Relaxed structures from a DFT study of Zn on Si's site near the interface of amorphous SiO2 on amorphous InGaZnO4

They can include metastable forms and reference structures, such as a clean host or a free molecule. Learned potentials proposed many of the starting structures, and made any amorphous part.

A periodic cell (Ga20In20O150Si34Zn21, charge +1, net moment 1 μB), relaxed in r2SCAN:
245
Lattice="11 0 0 0 11 0 0 0 26.3236" pbc="T T T"
O 6.895 4.557 0.054
Si 9.325 10.092 0.094
O 4.753 10.312 0.082
O 7.631 9.982 0.164
O 9.773 0.568 0.407
O 6.734 1.909 0.438
O 1.554 7.504 0.526
Zn 8.859 2.166 0.609
O 4.645 3.775 0.597
Zn 0.46 5.811 0.582
Ga 6.295 0.169 0.73
O 2.168 2.533 0.737
O 2.1 10.446 0.824
In 5.413 5.828 0.935
O 9.556 6.055 0.997
O 6.649 7.503 1.16
O 10.008 9.07 1.186
In 8.642 7.599 1.906
Ga 0.935 8.758 1.893
Zn 3.024 3.905 1.979
In 1.925 1.033 2.201
O 9.085 3.249 2.187
O 1.092 4.768 2.198
O 6.086 10.805 2.499
O 4.334 5.438 2.698
Zn 4.65 9.4 2.684
O 2.747 8.483 2.826
Ga 10.726 3.641 2.865
O 10.992 7.512 3.09
O 6.042 2.875 3.177
O 0.755 10.268 3.161
O 0.494 2.051 3.344
O 3.543 10.962 3.326
Zn 7.897 2.511 3.478
O 3.183 2.567 3.451
Zn 3.703 7.026 3.746
O 8.188 8.566 3.691
Ga 5.594 4.543 3.79
Zn 7.448 10.318 3.85
O 7.053 5.664 3.928
Zn 0.838 5.944 3.894
In 5.068 1.239 4.009
Ga 2.288 9.861 4.137
O 8.589 0.855 4.237
O 5.17 8.258 4.26
O 10.399 4.561 4.504
In 10.674 0.636 4.657
In 10.003 8.217 4.79
O 2.452 6.172 4.949
Zn 6.874 7.439 4.874
Ga 2.586 2.234 5.171
O 6.22 10.933 5.284
O 1.774 0.589 5.413
In 8.44 4.953 5.376
O 4.813 4.604 5.459
O 7.332 3.17 5.596
O 2.68 9.054 5.703
O 10.481 9.901 5.803
O 4.285 1.908 5.935
O 8.655 6.968 5.87
Zn 5.088 9.375 5.946
O 0.253 7.056 6.103
O 10.143 1.886 6.308
O 1.898 3.592 6.262
Zn 10.905 3.679 6.31
Ga 3.194 4.985 6.269
In 7.952 1.228 6.36
Ga 1.973 7.546 6.489
Ga 5.678 3.509 6.735
O 6.243 7.984 6.92
O 9.482 4.782 7.305
In 2.038 10.519 7.255
O 3.219 6.457 7.402
Ga 10.016 6.661 7.465
O 6.185 1.848 7.621
O 4.283 10.164 7.565
O 8.088 10.555 7.644
Ga 4.561 0.985 7.683
O 6.578 4.923 7.694
Zn 9.992 9.888 7.686
O 4.034 3.946 7.914
Ga 7.515 8.806 7.975
Zn 5.375 6.587 8.054
O 1.652 8.629 8.17
O 2.803 1.28 8.271
Zn 10.435 1.693 8.314
O 9.238 8.14 8.3
O 0.355 0.003 8.467
O 8.56 2.216 8.457
Ga 2.467 3.067 8.494
Ga 7.988 4.03 8.601
O 0.409 6.174 8.718
O 0.625 3.264 8.755
Ga 6.957 1.383 9.389
In 2.301 6.975 9.37
O 4.408 7.617 9.482
Ga 10.792 4.702 9.598
O 5.128 0.685 9.688
O 6.858 8.991 9.709
In 4.786 9.607 9.708
O 6.734 3.227 9.925
Zn 4.982 4.141 9.878
O 8.959 4.944 9.924
Zn 0.956 9.65 9.943
O 3.239 3.072 10.28
O 3.4 5.622 10.576
O 6.188 5.873 10.594
O 2.874 10.127 10.736
O 10.305 10.247 10.819
O 7.722 0.615 10.927
In 3.187 1.137 10.925
In 8.37 9.517 11.019
O 1.41 8.024 11.077
Ga 7.91 5.822 11.23
O 0.564 4.975 11.258
Ga 4.737 6.745 11.282
O 9.788 2.5 11.372
Zn 2.404 4.278 11.54
Ga 10.554 0.853 11.71
O 8.912 7.316 11.687
In 7.77 2.637 11.805
O 1.264 1.54 11.903
O 4.73 8.518 12.029
O 5.706 2.623 12.28
In 0.17 6.89 12.281
Zn 10.685 3.77 12.537
O 7.718 4.628 12.642
In 2.658 8.926 12.702
O 3.635 1.213 13.032
O 4.435 5.677 13.048
O 7.54 9.336 13.095
O 9.918 0.047 13.33
O 2.14 6.882 13.442
Ga 5.679 9.361 13.423
O 5.958 0.247 13.52
Si 5.133 1.665 13.486
O 2.342 4.147 13.478
O 10.357 5.45 13.56
Zn 8.59 7.771 13.645
O 10.466 8.416 13.608
Zn 7.936 0.197 13.749
In 5.947 4.351 13.73
O 1.398 10.223 13.769
In 1.836 1.888 13.946
Si 3.018 5.588 13.925
O 8.219 2.088 13.998
O 6.482 7.19 13.966
Si 10.845 9.91 14.091
O 10.859 2.694 14.151
O 4.169 9.22 14.524
O 5.223 2.684 14.735
O 6.247 6.262 14.894
Si 9.451 2.571 14.953
Si 9.897 5.433 15.091
O 8.897 6.719 15.279
O 9.054 4.086 15.46
O 3.387 5.585 15.512
O 10.345 10.059 15.642
O 2.225 1.687 15.88
O 0.129 5.569 16.101
Si 4.278 9.608 16.125
O 9.705 1.59 16.211
O 5.439 10.733 16.195
Zn 7.607 6.516 16.515
O 7.921 10.767 16.508
Si 9.527 0.038 16.636
O 2.952 10.265 16.767
O 4.876 8.33 16.904
O 4.55 3.873 17.121
Si 3.488 5.083 17.065
Si 2.589 0.834 17.166
Si 6.536 0.241 17.256
O 6.388 1.846 17.422
O 2.017 4.653 17.607
Si 0.587 5.411 17.633
O 6.56 6.401 17.886
O 3.863 1.463 17.969
Si 5.027 2.58 17.966
O 3.977 6.254 18.076
Si 5.238 7.279 18.099
O 9.994 10.757 18.14
O 1.37 0.843 18.228
O 0.707 6.922 18.218
O 10.489 4.585 18.494
O 6.391 10.532 18.706
Si 10.991 0.688 19.027
O 10.166 2.066 19.226
O 5.573 8.131 19.446
O 5.387 3.088 19.465
O 2.623 8.223 19.576
Si 1.238 7.385 19.668
Si 10.313 3.574 19.756
Si 5.794 9.67 19.939
O 0.264 0.005 20.45
O 0.181 8.354 20.43
O 4.295 10.081 20.418
O 3.104 3.885 20.457
O 1.502 6.048 20.523
O 0.619 3.591 20.684
Si 4.691 3.841 20.7
O 9.062 4.034 20.693
O 5.149 5.395 20.841
Si 3.311 8.888 20.898
Si 1.801 4.576 21.091
Si 0.57 9.68 21.307
O 6.707 9.839 21.253
O 2.125 9.569 21.749
O 4.015 7.706 21.774
O 4.989 3.048 22.07
Si 4.97 6.436 22.071
Si 8.813 3.933 22.292
O 6.457 6.947 22.388
O 7.559 2.976 22.584
O 1.926 4.735 22.688
O 10.758 9.775 22.674
Si 6.714 10.37 22.805
O 6.027 0.831 22.938
O 8.853 8.02 22.856
Si 6.108 2.429 23.048
O 10.169 3.43 23.012
O 8.51 5.388 23.004
O 8.291 10.593 23.147
Si 7.813 6.853 23.216
O 4.364 5.592 23.343
Si 9.393 9.451 23.419
O 6.04 9.338 23.828
Si 2.917 5.076 23.904
O 5.78 2.912 24.561
Si 10.572 3.449 24.586
O 2.352 6.358 24.736
O 0.742 2.364 24.835
O 2.972 3.712 24.795
O 7.529 6.889 24.826
O 9.703 9.4 24.998
O 2.997 0.937 25.145
O 2.837 9.1 25.086
O 10.903 4.943 25.179
O 9.135 3.182 25.334
Si 2.252 2.386 25.441
In 8.705 5.275 25.647
In 6.179 8.46 25.64
Si 2.753 7.588 25.714
Si 3.155 10.487 25.909
Si 5.956 3.228 26.135
O 4.306 7.291 26.195

A periodic cell (Ga20In20O150Si34Zn21, charge +1, net moment 1 μB), relaxed in r2SCAN:
245
Lattice="11 0 0 0 11 0 0 0 26.3236" pbc="T T T"
O 6.871 4.551 0.055
O 7.624 9.977 0.146
Si 9.322 10.102 0.091
O 4.7 10.289 0.178
O 6.699 1.901 0.412
O 9.745 0.567 0.486
O 1.547 7.472 0.544
Zn 8.825 2.167 0.635
O 4.621 3.771 0.604
Zn 0.448 5.79 0.599
Ga 6.284 0.159 0.732
O 2.128 2.506 0.756
O 2.031 10.409 0.834
In 5.412 5.819 0.959
O 9.548 6.031 1.037
O 6.657 7.493 1.188
O 10.004 9.046 1.153
In 8.657 7.597 1.939
Ga 0.926 8.769 1.887
Zn 3.019 3.89 1.974
In 1.88 1.015 2.217
O 9.085 3.237 2.218
O 1.085 4.755 2.22
O 6.095 10.817 2.508
Zn 4.622 9.415 2.647
O 4.338 5.434 2.716
O 2.703 8.483 2.838
Ga 10.716 3.641 2.908
O 10.957 7.522 3.105
O 6.054 2.888 3.194
O 0.733 10.285 3.17
O 3.516 10.954 3.314
O 0.511 2.071 3.424
O 3.197 2.562 3.441
Zn 7.9 2.5 3.507
Zn 3.683 7.031 3.738
O 8.188 8.563 3.733
Ga 5.601 4.553 3.811
Zn 0.83 5.956 3.883
Zn 7.414 10.309 3.897
In 5.051 1.238 3.98
O 7.064 5.678 3.967
O 5.151 8.268 4.219
Ga 2.263 9.857 4.158
O 8.585 0.837 4.266
O 10.38 4.583 4.538
In 10.669 0.624 4.7
In 9.994 8.208 4.835
O 2.434 6.183 4.945
Zn 6.833 7.445 4.883
Ga 2.584 2.241 5.152
O 6.153 10.932 5.291
O 1.804 0.589 5.416
In 8.43 4.996 5.435
O 4.812 4.638 5.472
O 7.321 3.193 5.623
O 2.711 9.028 5.715
O 10.713 9.839 5.806
O 4.299 1.938 5.92
Zn 5.011 9.339 5.931
O 8.636 7.024 5.982
O 0.216 7.03 6.162
O 10.116 1.905 6.325
O 1.91 3.581 6.276
Zn 10.907 3.692 6.339
Ga 3.185 5.011 6.268
In 7.926 1.266 6.37
Ga 1.929 7.548 6.519
Ga 5.664 3.526 6.741
O 6.21 7.943 6.89
In 2.05 10.509 7.25
O 9.467 4.788 7.342
O 8.259 10.447 7.292
O 3.029 6.391 7.458
Ga 4.566 0.982 7.617
Ga 10.019 6.665 7.56
O 4.298 10.167 7.581
O 6.176 1.851 7.669
O 6.623 4.922 7.698
Zn 10.099 9.857 7.659
Ga 7.532 8.846 7.782
O 4.043 3.924 7.899
O 1.631 8.636 8.196
O 2.828 1.27 8.258
Zn 10.398 1.685 8.319
Zn 5.701 6.619 8.342
O 0.385 0.044 8.45
Ga 2.433 3.053 8.416
O 9.213 8.166 8.433
O 8.511 2.181 8.516
Ga 8.008 4.017 8.601
O 0.596 3.272 8.684
O 0.359 6.196 8.838
In 2.34 6.94 9.41
Ga 6.861 1.463 9.514
O 4.405 7.637 9.472
O 6.89 9.198 9.494
Ga 10.828 4.654 9.666
In 4.81 9.616 9.73
O 5.115 0.703 9.761
Zn 4.871 4.104 9.792
Zn 1.017 9.614 9.931
O 6.66 3.328 9.957
O 8.985 4.837 9.978
O 3.154 3.062 10.229
O 6.397 6.241 10.423
O 3.619 5.567 10.595
In 8.584 9.12 10.674
O 2.871 10.103 10.712
O 10.323 10.217 10.686
In 3.158 1.123 10.849
O 7.801 0.776 11.006
O 1.455 7.983 11.099
Ga 7.98 5.829 11.222
O 9.89 2.551 11.309
O 0.704 4.928 11.261
Ga 4.864 6.783 11.307
Ga 10.519 0.831 11.581
Zn 2.549 4.277 11.59
O 9.089 7.226 11.636
In 7.865 2.826 11.78
O 1.258 1.439 11.854
O 4.765 8.537 12.025
In 0.261 6.823 12.343
O 5.755 2.55 12.356
Zn 10.947 3.656 12.567
O 7.592 4.725 12.638
O 7.623 9.347 12.578
In 2.708 8.972 12.703
Zn 7.91 0.231 13.033
O 3.647 1.047 12.951
O 9.912 0.027 13.201
O 4.668 5.821 13.155
O 2.254 6.958 13.443
O 5.996 0.104 13.518
Si 5.132 1.494 13.46
O 2.543 4.266 13.476
O 10.491 5.319 13.545
O 10.45 8.4 13.548
Ga 5.722 9.232 13.518
Zn 8.514 7.911 13.603
O 8.225 2.035 13.821
In 5.903 4.204 13.838
O 1.331 10.247 13.808
In 1.779 1.454 13.934
Si 3.172 5.697 13.932
Si 10.751 9.899 14.046
O 10.897 2.501 14.114
O 6.727 7.997 14.412
O 4.031 9.295 14.502
O 5.126 2.462 14.749
Si 9.434 2.449 14.84
Si 9.851 5.361 15.024
O 8.813 6.603 15.036
O 9.082 3.966 15.329
O 3.511 5.717 15.528
O 10.172 10.003 15.56
O 6.641 4.847 15.708
O 2.291 1.968 15.791
Zn 7.088 6.703 15.81
O 9.563 1.495 16.13
O 0.004 5.57 16.119
Si 4.035 9.709 16.096
O 5.335 10.651 16.272
O 2.725 10.516 16.584
Si 9.41 10.964 16.624
O 7.83 10.654 16.706
O 4.527 3.842 17.026
Si 3.524 5.104 17.038
Si 2.506 1.065 17.09
O 4.223 8.442 17.061
Si 6.432 0.187 17.323
O 6.327 1.803 17.424
O 2.029 4.738 17.539
O 6.532 7.146 17.459
Si 0.545 5.392 17.615
Si 5.002 2.596 17.941
O 3.787 1.53 17.978
Si 5.07 7.472 18.036
O 1.243 1.161 18.086
O 4.155 6.143 18.114
O 10.057 10.728 18.073
O 0.625 6.887 18.246
O 10.547 4.474 18.502
O 6.203 10.586 18.813
Si 10.975 0.723 18.961
O 10.043 2 19.319
O 5.346 3.16 19.422
O 5.481 8.139 19.465
Si 1.097 7.334 19.716
O 2.537 8.088 19.672
Si 10.309 3.516 19.787
Si 5.662 9.673 20.017
O 0.462 10.978 20.297
O 3.089 4.038 20.428
O 0.056 8.363 20.417
O 4.152 10.007 20.517
O 1.25 6.004 20.611
O 0.631 3.474 20.708
Si 4.67 3.888 20.681
O 9.079 4.061 20.712
O 5.229 5.396 20.902
Si 3.205 8.782 20.988
Si 1.734 4.556 21.116
Si 0.505 9.691 21.257
O 6.584 9.818 21.327
O 1.998 9.427 21.841
O 3.962 7.631 21.852
O 4.923 3.034 22.029
Si 4.973 6.405 22.139
Si 8.782 3.945 22.299
O 6.427 6.988 22.489
O 10.586 9.96 22.53
O 7.499 3.009 22.564
O 1.914 4.688 22.712
O 8.844 8.055 22.884
Si 6.591 10.379 22.867
O 5.939 0.856 22.954
Si 6.047 2.454 23.029
O 10.121 3.416 23.034
O 8.497 5.404 23.013
O 8.158 10.6 23.232
Si 7.822 6.872 23.251
O 4.366 5.526 23.387
Si 9.335 9.521 23.406
Si 2.905 5.029 23.927
O 5.894 9.38 23.908
O 5.735 2.948 24.544
Si 10.539 3.427 24.603
O 2.941 3.667 24.819
O 2.349 6.318 24.757
O 0.702 2.333 24.85
O 7.568 6.911 24.867
O 9.749 9.499 24.965
O 2.823 9.067 25.111
O 2.962 0.899 25.176
O 10.883 4.918 25.2
O 9.103 3.169 25.357
Si 2.211 2.347 25.459
In 8.695 5.266 25.682
Si 2.745 7.553 25.732
In 6.173 8.439 25.668
Si 3.118 10.451 25.942
Si 5.923 3.228 26.122
O 4.3 7.269 26.218

A periodic cell (Ga20In20O150Si34Zn21), relaxed in r2SCAN:
245
Lattice="11 0 0 0 11 0 0 0 26.3236" pbc="T T T"
O 6.891 4.543 0.053
Si 9.326 10.085 0.102
O 4.731 10.287 0.124
O 7.63 9.964 0.158
O 6.709 1.887 0.391
O 9.753 0.557 0.463
O 1.555 7.465 0.535
Zn 8.832 2.157 0.625
O 4.638 3.76 0.583
Zn 0.455 5.777 0.603
Ga 6.289 0.15 0.735
O 2.161 2.491 0.747
O 2.074 10.409 0.829
In 5.416 5.803 0.959
O 9.552 6.025 1.012
O 6.649 7.483 1.177
O 10.008 9.04 1.172
In 8.649 7.579 1.916
Ga 0.942 8.732 1.901
Zn 3.018 3.872 1.986
In 1.913 0.997 2.219
O 9.067 3.229 2.207
O 1.082 4.727 2.205
O 6.096 10.782 2.504
O 4.33 5.4 2.705
Zn 4.653 9.371 2.697
O 2.744 8.454 2.834
Ga 10.713 3.607 2.885
O 10.983 7.482 3.089
O 6.035 2.837 3.173
O 0.758 10.242 3.163
O 3.541 10.925 3.33
O 0.478 2.015 3.356
O 3.174 2.532 3.453
Zn 7.891 2.479 3.506
O 8.185 8.537 3.7
Ga 5.591 4.504 3.8
Zn 3.696 6.995 3.76
O 7.051 5.626 3.933
Zn 0.828 5.912 3.905
Zn 7.439 10.283 3.88
In 5.069 1.198 4.016
Ga 2.282 9.83 4.157
O 8.588 0.817 4.254
O 5.17 8.22 4.265
O 10.393 4.529 4.519
In 10.673 0.604 4.684
In 9.99 8.173 4.802
O 2.447 6.13 4.936
Zn 6.861 7.396 4.897
Ga 2.601 2.204 5.182
O 6.196 10.883 5.297
O 1.79 0.558 5.414
In 8.432 4.931 5.4
O 4.807 4.575 5.462
O 7.322 3.139 5.589
O 2.693 8.999 5.712
O 10.594 9.834 5.784
O 4.302 1.879 5.935
O 8.631 6.951 5.886
Zn 5.063 9.304 5.978
O 0.222 6.993 6.107
O 10.124 1.87 6.319
O 1.912 3.551 6.285
Zn 10.913 3.658 6.346
Ga 3.196 4.98 6.284
In 7.942 1.222 6.376
Ga 1.922 7.519 6.517
Ga 5.672 3.494 6.75
O 6.252 7.931 6.947
O 9.476 4.752 7.305
In 2.071 10.482 7.261
O 3.046 6.382 7.444
Ga 10.025 6.617 7.512
O 8.205 10.497 7.497
O 4.293 10.136 7.585
Ga 4.582 0.951 7.685
O 6.193 1.831 7.651
O 6.633 4.893 7.676
Zn 10.08 9.825 7.664
O 4.049 3.906 7.901
Ga 7.549 8.823 7.894
O 1.602 8.61 8.171
O 2.823 1.256 8.26
Zn 10.41 1.656 8.326
O 9.247 8.118 8.318
O 0.384 0.008 8.435
Ga 2.44 3.04 8.439
Zn 5.698 6.597 8.373
O 8.537 2.181 8.513
Ga 8.001 4.002 8.614
O 0.599 3.245 8.716
O 0.383 6.145 8.772
In 2.312 6.939 9.399
Ga 6.909 1.417 9.49
O 4.377 7.622 9.475
O 6.887 9.07 9.615
O 5.129 0.671 9.716
Ga 10.802 4.652 9.655
Zn 4.892 4.109 9.829
In 4.805 9.583 9.782
O 6.672 3.274 9.942
O 8.964 4.911 9.932
Zn 0.971 9.62 9.936
O 3.177 3.047 10.237
O 6.293 6.105 10.412
O 3.527 5.556 10.559
O 2.852 10.105 10.706
O 10.316 10.286 10.72
In 3.145 1.116 10.872
In 8.468 9.391 10.905
O 7.774 0.668 11.001
O 1.408 8.002 11.073
Ga 7.935 5.859 11.213
O 9.82 2.579 11.334
O 0.625 4.958 11.271
Ga 4.794 6.737 11.325
Ga 10.52 0.893 11.636
Zn 2.464 4.263 11.557
O 8.984 7.303 11.65
In 7.798 2.767 11.81
O 1.252 1.515 11.854
O 4.743 8.53 12.008
O 5.73 2.501 12.328
In 0.187 6.869 12.322
Zn 10.809 3.754 12.601
O 7.576 4.7 12.594
In 2.678 8.977 12.709
O 7.618 9.396 12.847
O 3.615 1.031 12.959
O 4.564 5.752 13.065
O 9.879 0.056 13.23
Zn 7.887 0.262 13.333
O 2.2 6.942 13.395
Si 5.099 1.497 13.476
O 2.434 4.231 13.455
Ga 5.72 9.172 13.532
O 5.943 0.09 13.564
O 10.383 5.415 13.579
O 10.445 8.435 13.557
Zn 8.521 7.811 13.683
O 1.324 10.3 13.764
In 1.8 1.62 13.939
O 8.197 2.09 13.925
In 5.89 4.195 13.858
Si 3.101 5.664 13.887
O 10.856 2.532 14.085
Si 10.761 9.931 14.051
O 6.627 7.69 14.198
O 4.032 9.245 14.513
O 5.064 2.455 14.744
Si 9.448 2.516 14.907
Si 9.854 5.441 15.117
O 8.867 6.701 15.279
O 9.149 4.015 15.431
O 3.442 5.718 15.472
O 6.413 5.057 15.582
O 10.221 10.043 15.581
O 2.135 2.096 15.85
Zn 6.947 6.738 15.846
O 0.13 5.579 16.104
Si 3.99 9.745 16.083
O 9.617 1.53 16.172
O 5.336 10.616 16.276
O 2.69 10.626 16.441
O 7.843 10.705 16.637
Si 9.431 10.992 16.631
O 4.5 3.823 17.003
Si 3.635 5.176 16.989
Si 2.459 1.126 17.068
O 6.591 7.817 17.247
O 4.042 8.548 17.156
Si 6.442 0.176 17.3
O 6.314 1.791 17.401
O 2.163 4.93 17.641
Si 0.628 5.452 17.618
O 3.768 1.528 17.949
Si 4.989 2.588 17.906
O 4.481 6.189 17.934
Si 5.154 7.658 17.943
O 1.251 1.115 18.137
O 10.021 10.739 18.105
O 0.58 6.942 18.273
O 10.648 4.481 18.484
O 6.248 10.596 18.806
Si 10.956 0.724 18.986
O 10.047 2.027 19.318
O 5.344 3.15 19.393
O 5.492 8.148 19.469
Si 1.098 7.352 19.735
O 2.547 8.086 19.681
Si 10.354 3.54 19.766
Si 5.702 9.678 20.006
O 0.407 10.997 20.347
O 3.11 4.045 20.433
O 0.075 8.374 20.469
O 4.193 10.022 20.517
O 1.258 6.007 20.612
O 0.659 3.468 20.711
Si 4.692 3.883 20.658
O 9.128 4.107 20.695
O 5.251 5.391 20.884
Si 3.24 8.796 20.973
Si 1.752 4.561 21.112
Si 0.532 9.706 21.292
O 6.628 9.829 21.316
O 3.981 7.637 21.848
O 2.044 9.467 21.829
O 4.957 3.027 22.006
Si 4.988 6.405 22.115
Si 8.816 3.959 22.276
O 7.533 3.017 22.525
O 6.447 6.98 22.467
O 10.652 9.938 22.601
O 1.924 4.691 22.709
O 8.86 8.053 22.876
Si 6.636 10.381 22.855
O 5.987 0.86 22.954
Si 6.085 2.46 23.006
O 10.144 3.42 23.023
O 8.519 5.407 23.014
Si 7.833 6.874 23.242
O 8.204 10.602 23.224
O 4.382 5.526 23.367
Si 9.363 9.507 23.422
Si 2.924 5.028 23.916
O 5.942 9.373 23.889
O 5.778 2.965 24.52
Si 10.558 3.424 24.593
O 2.365 6.314 24.749
O 0.724 2.334 24.844
O 2.964 3.663 24.805
O 7.57 6.908 24.856
O 9.742 9.454 24.987
O 2.835 9.061 25.101
O 2.977 0.895 25.152
O 10.897 4.915 25.191
O 9.121 3.159 25.343
Si 2.235 2.344 25.451
In 8.705 5.258 25.657
Si 2.755 7.548 25.726
In 6.171 8.439 25.661
Si 3.141 10.449 25.925
Si 5.944 3.223 26.106
O 4.308 7.26 26.21

A periodic cell (Ga20In20O150Si34Zn21, net moment 2 μB), relaxed in r2SCAN:
245
Lattice="11 0 0 0 11 0 0 0 26.3236" pbc="T T T"
O 6.889 4.547 0.036
Si 9.326 10.087 0.102
O 4.741 10.293 0.101
O 7.63 9.967 0.157
O 6.716 1.892 0.399
O 9.756 0.559 0.459
O 1.553 7.473 0.525
Zn 8.839 2.16 0.625
O 4.641 3.76 0.58
Zn 0.454 5.784 0.6
Ga 6.291 0.154 0.731
O 2.166 2.499 0.74
O 2.085 10.419 0.821
In 5.413 5.806 0.948
O 9.549 6.032 1.002
O 6.64 7.488 1.172
O 10.006 9.042 1.171
In 8.64 7.581 1.907
Ga 0.941 8.731 1.898
Zn 3.017 3.878 1.985
In 1.917 1.002 2.211
O 9.064 3.241 2.201
O 1.082 4.734 2.201
O 6.093 10.782 2.498
O 4.33 5.404 2.698
Zn 4.656 9.371 2.7
O 2.746 8.456 2.828
Ga 10.713 3.614 2.878
O 10.986 7.482 3.082
O 6.03 2.842 3.169
O 0.758 10.242 3.155
O 0.471 2.016 3.335
O 3.542 10.928 3.325
O 3.167 2.535 3.447
Zn 7.888 2.488 3.497
O 8.182 8.541 3.69
Ga 5.591 4.51 3.795
Zn 3.695 6.997 3.756
O 7.051 5.63 3.927
Zn 0.828 5.916 3.909
Zn 7.44 10.288 3.872
In 5.068 1.201 4.013
O 8.584 0.826 4.244
Ga 2.282 9.834 4.15
O 5.169 8.22 4.267
O 10.397 4.53 4.516
In 10.671 0.613 4.67
In 9.991 8.183 4.787
O 2.45 6.132 4.935
Zn 6.863 7.4 4.894
Ga 2.596 2.207 5.178
O 6.2 10.886 5.29
O 1.782 0.56 5.402
In 8.436 4.933 5.392
O 4.808 4.581 5.459
O 7.322 3.147 5.583
O 2.679 9.005 5.707
O 10.557 9.85 5.778
O 4.295 1.882 5.926
O 8.636 6.951 5.87
Zn 5.068 9.31 5.975
O 0.225 7.008 6.092
O 10.131 1.87 6.312
O 1.911 3.557 6.279
Zn 10.911 3.658 6.345
Ga 3.196 4.983 6.281
In 7.951 1.228 6.367
Ga 1.925 7.524 6.519
Ga 5.672 3.501 6.745
O 6.256 7.936 6.947
O 9.482 4.765 7.304
In 2.05 10.487 7.255
O 3.052 6.386 7.443
Ga 10.022 6.634 7.49
O 8.173 10.521 7.537
O 6.183 1.829 7.627
O 4.284 10.136 7.574
Ga 4.565 0.953 7.676
O 6.63 4.9 7.675
Zn 10.055 9.843 7.66
O 4.05 3.911 7.901
Ga 7.54 8.828 7.912
O 2.803 1.26 8.232
O 1.612 8.615 8.173
Zn 10.405 1.661 8.335
O 9.245 8.129 8.297
O 0.366 0.004 8.442
Ga 2.442 3.041 8.435
Zn 5.693 6.593 8.361
O 8.535 2.199 8.479
Ga 7.995 4.008 8.616
O 0.6 3.254 8.712
O 0.387 6.168 8.753
Ga 6.899 1.409 9.433
In 2.319 6.947 9.398
O 4.39 7.614 9.477
Ga 10.799 4.676 9.617
O 6.876 9.04 9.634
O 5.102 0.68 9.689
Zn 4.897 4.107 9.839
In 4.794 9.589 9.762
O 6.67 3.26 9.933
O 8.966 4.903 9.936
Zn 0.966 9.625 9.944
O 3.182 3.045 10.233
O 6.287 6.063 10.435
O 3.517 5.564 10.589
O 2.853 10.112 10.703
O 10.343 10.293 10.79
O 7.728 0.635 10.921
In 3.148 1.118 10.902
In 8.437 9.49 10.923
O 1.416 7.996 11.075
Ga 7.939 5.842 11.228
O 9.796 2.518 11.338
O 0.596 4.962 11.255
Ga 4.801 6.737 11.325
Zn 2.411 4.264 11.52
Ga 10.581 0.883 11.728
O 8.972 7.3 11.657
In 7.778 2.676 11.792
O 1.278 1.602 11.899
O 4.733 8.514 12.02
O 5.736 2.48 12.336
In 0.159 6.89 12.3
Zn 10.687 3.772 12.541
O 7.617 4.642 12.596
In 2.676 8.952 12.718
O 7.622 9.409 12.877
O 3.607 1.056 12.991
O 4.605 5.695 13.096
O 9.896 0.063 13.302
O 2.472 4.163 13.446
O 2.224 6.869 13.375
Si 5.099 1.495 13.494
Ga 5.712 9.166 13.543
O 5.939 0.09 13.601
Zn 7.903 0.227 13.551
O 10.412 5.419 13.573
O 10.425 8.42 13.588
Zn 8.514 7.84 13.67
O 1.344 10.225 13.726
In 1.908 1.976 13.944
In 5.946 4.168 13.852
Si 3.13 5.616 13.888
O 8.194 2.099 13.961
O 10.85 2.605 14.083
Si 10.801 9.914 14.072
O 6.601 7.668 14.182
O 4.036 9.225 14.527
O 5.039 2.483 14.744
Si 9.456 2.539 14.918
Si 9.871 5.452 15.1
O 8.852 6.691 15.224
O 9.125 4.045 15.435
O 3.475 5.655 15.474
O 10.275 10.04 15.615
O 6.642 4.806 15.713
Zn 7.017 6.644 15.85
O 2.109 2.202 15.915
O 0.125 5.592 16.105
Si 3.974 9.765 16.081
O 9.656 1.548 16.175
O 5.338 10.61 16.284
O 2.697 10.7 16.38
Si 9.458 0.005 16.625
O 7.859 10.735 16.567
O 4.536 3.848 17.035
Si 3.6 5.151 17.016
Si 2.453 1.164 17.071
O 6.463 7.786 17.13
O 3.961 8.597 17.189
Si 6.461 0.175 17.281
O 6.319 1.789 17.396
O 2.126 4.882 17.637
Si 0.61 5.456 17.624
Si 5.003 2.587 17.919
Si 5.086 7.669 17.918
O 3.767 1.546 17.957
O 4.386 6.211 17.951
O 1.249 1.093 18.146
O 9.99 10.758 18.121
O 0.604 6.95 18.267
O 10.608 4.511 18.488
O 6.311 10.586 18.787
Si 10.945 0.734 18.995
O 10.045 2.046 19.313
O 5.365 3.134 19.41
O 5.502 8.152 19.43
Si 1.126 7.365 19.727
O 2.568 8.107 19.671
Si 10.339 3.559 19.769
Si 5.731 9.672 19.979
O 0.378 0.012 20.364
O 3.113 4.021 20.423
O 0.102 8.382 20.465
O 4.227 10.04 20.49
O 1.296 6.016 20.595
O 0.653 3.49 20.699
Si 4.696 3.876 20.663
O 9.117 4.118 20.704
O 5.237 5.393 20.875
Si 3.267 8.823 20.957
Si 1.765 4.564 21.1
Si 0.549 9.715 21.293
O 6.652 9.812 21.296
O 4.002 7.661 21.834
O 2.073 9.504 21.806
O 4.957 3.033 22.018
Si 4.992 6.415 22.104
Si 8.816 3.961 22.286
O 6.46 6.971 22.45
O 7.534 3.019 22.533
O 10.684 9.914 22.618
O 1.933 4.695 22.697
Si 6.657 10.375 22.831
O 6.001 0.852 22.926
O 8.869 8.048 22.873
Si 6.088 2.451 23.006
O 10.149 3.42 23.021
O 8.523 5.405 23.034
Si 7.835 6.877 23.243
O 8.226 10.602 23.196
O 4.383 5.543 23.359
Si 9.375 9.502 23.418
Si 2.926 5.04 23.908
O 5.969 9.368 23.87
O 5.776 2.939 24.524
Si 10.564 3.427 24.592
O 2.36 6.326 24.735
O 0.732 2.338 24.838
O 2.968 3.676 24.799
O 7.565 6.917 24.855
O 9.737 9.454 24.987
O 2.986 0.905 25.143
O 2.836 9.07 25.091
O 10.902 4.918 25.188
O 9.127 3.16 25.342
Si 2.243 2.354 25.445
In 8.706 5.26 25.646
Si 2.753 7.557 25.715
In 6.167 8.449 25.655
Si 3.147 10.459 25.914
Si 5.946 3.221 26.105
O 4.305 7.264 26.199
